Crystal, Space group, Case, Functional, Remark, Result
H/Si(110) (H-capped everywhere but the reacting site), -, "band of the rock of CH3 bonded to Si (mixed with the wag of SiH2 bonded to C and Si; the higher in wavenumber of 2 such; 2 modes per cell) at the reacting site after the step SiH3CH3(g) → SiH2CH3* + H* (at two bonded surface atoms (bare Si and bare Si)), simulation cell of 1.3 nm²", r2SCAN+rVV10, the product may have lower forms, harmonic freq. (intensity-weighted avg.) 872 cm-1; harmonic frequency with H replaced by D 679 cm-1
a-SiO2 surface at a coverage of 4.1 OH/nm², -, "gain peak (mostly the Si-H stretch of SiH2 bonded to two O) in the infrared difference spectrum (after less before, reacting groups only, field normal to the surface, 20 cm-1 line width) of the step O-H* + O-SiH3* → (O)2SiH2* + H2 (earlier: SiH3(NiPr2) binds at O-H and loses NiPr2 as HNiPr2), simulation cell of 1.5 nm²", r2SCAN+rVV10, "such values missed their lab check in r2SCAN+rVV10; one small patch, and a learned potential made the glass; the product may have lower forms", harmonic frequency 2284 cm-1
sinoite (disilicon dinitride oxide), -, "B substitutional on Si (BSi), charge -1, C1 symmetry, local vibrational mode: the highest of 3, mostly of atoms other than the defect's B, in a phonon gap", RPBE at r2SCAN's lattice, "its lab check passed, but had no case like this", harmonic vibrational frequency 832 cm-1
diamond-cubic germanium, #227, "vacancy–H complex (V_{Ge}–H_{i}), at the measured lattice, charge -3, C3v symmetry, local vibrational mode: the highest of 2, mainly a stretch of Ge-H", RPBE, the cell may be too small, harmonic frequency calculated in the 64-atom host supercell with one k-point 1855 cm-1